Formula & Symmetry & Case & Theory & Remark & Result & measured \\
\hline
BaSrPI & R3m & (11-20) surface, film 4.6 angstroms in thickness & LDA & - & ionization energy 3.5 eV & - \\
ordered PtS$_{0.25}$Se$_{1.75}$ & Pm & As-on-Se substitution ($\mathrm{As_{Se}}$) (site 5 of 5), 7.14% As substitution & r2SCAN+rVV10 & - & lattice constant a 5.066 Å; lattice constant b 7.462 Å; lattice constant c 6.457 Å; mean distance from the doped site to its 3 nearest neighbours 2.507 Å; change in volume per atom -3.104 % & - \\
NbP & I4$_1$md & (110) surface, film 4.7 angstroms in thickness & PBEsol & - & work function 4.7 eV & - \\
ZrGa$_3$ & C2/m & neutral H interstitial ($\mathrm{H_{i}}$), in the zirconium-rich limit, using a cell of 32 atoms & SevenNet-0 (machine-learned potential) & - & formation energy 0.8 eV & - \\
alpha-Ga$_2$O$_3$ & R-3c & - & HSE06@PBE & - & theoretical smallest direct gap 4.167 eV & smallest direct gap = 5.3 eV (α (corundum)) \\
BiSbSeTe2 & - & sheet & PBE & doubtful & electron affinity 4.8 eV & - \\
Hg$_3$Zn$_3$Se$_3$Te$_2$S & P31m & - & Stillinger-Weber (force field) & - & volume 27 Å³ per atom & - \\
α-cristobalite SiO2 & P43212 & (001) surface, 5.2 Å film & r²SCAN & - & ionization energy 7.9 eV & SiO2 (amorphous): ionisation energy = 9.4 eV \\
GeHfSiN$_4$ & Pm & - & PBE & - & theoretical band gap 2.1 eV & - \\
FeBi$_2$Se$_4$ & R-3m & 2D form, N = 2 layers & LDA & - & cleavage energy 0.3 J/m² & - \\
NbMo3S8 & Pmm2 & neutral S vacancy (site 3 of 4), 24-atom cell & GFN1-xTB (tight binding) & - & density of states within about 0.4 eV of the Fermi level 0.241 states/eV per atom & - \\
ordered H$_2$Mg$_{0.5}$Cd$_{0.5}$O$_2$ & C2/m & - & r2SCAN+D3(BJ) & - & volume 9 Å³ per atom & - \\
AlSe & C2/m & - & r2SCAN+D3(BJ) & - & hole mass (harmonic mean over directions) 0.464 m_e & - \\
Pt$_3$Hg & Pm-3m & Ga-on-Hg substitution ($\mathrm{Ga_{Hg}}$), substitution level 1/8 & r²SCAN & - & lattice constant a 4.024 Å; mean distance from the doped site to its 12 nearest neighbours 2.779 Å; change in volume per atom -1.049 % & - \\
ZnAsS & Pnma & (010) surface, film 5.5 angstroms in thickness & r²SCAN & - & surface energy 0.5 J/m² & - \\
Fe2Co3Ni3 & Pmmm & - & PBEsol & - & lattice constant a 3.472 Å; lattice constant b 3.479 Å; lattice constant c 7.013 Å & - \\